DFT results

Q: What does r²SCAN+rVV10 give for AgGeMg2Te4 (I-42m, #121)?
A: The interband ε2 (3 eV) is 2.9 and the interband ε2 (5 eV) is 10.

Task: estimate the DFT-r2SCAN result for FeMn5V4 (P4/mmm, #123).
Answer: interband ε2 (3 eV) 24 and interband ε2 (5 eV) 9.4

Q: What does DFT-r2SCAN give for dysprosium nickel borocarbide (I4/mmm, #139)?
A: The interband ε2 (0.5 eV) is 19, the interband ε2 (0.75 eV) is 25, the interband ε2 (1 eV) is 20, the interband ε2 (1.25 eV) is 16, the interband ε2 (1.5 eV) is 17 and the interband ε2 (2 eV) is 17.

Q: What does DFT-r2SCAN give for CaPd2Si2 (I4/mmm)?
A: The interband ε2 (3 eV) is 6.4 and the interband ε2 (5 eV) is 6.4.

Task: estimate the r²SCAN+rVV10 result for BaCaSb4 (Pm, #6).
Answer: interband ε2 (0.5 eV) 15, interband ε2 (0.75 eV) 11, interband ε2 (1 eV) 12, interband ε2 (1.25 eV) 18, interband ε2 (1.5 eV) 20 and interband ε2 (2 eV) 16

Task: estimate the DFT-r2SCAN result for BaIrPd2In4 (R-3m).
Answer: interband ε2 (0.5 eV) 24, interband ε2 (0.75 eV) 26, interband ε2 (1 eV) 27, interband ε2 (1.25 eV) 22, interband ε2 (1.5 eV) 18 and interband ε2 (2 eV) 12

Q: What does DFT-r2SCAN give for Sc2Zr (Cmcm, #63)?
A: The interband ε2 (3 eV) is 13 and the interband ε2 (5 eV) is 5.4.

Q: What does DFT-r2SCAN give for Mn2CrAl (Fm-3m)?
A: The interband ε2 (3 eV) is 18 and the interband ε2 (5 eV) is 9.3.